First-principles data

With DFT-LDA, we obtain for the (0 0 1) face of CrB-type SrGe (10.3 Å film) (remark: doubtful) a work function of 3.18 eV.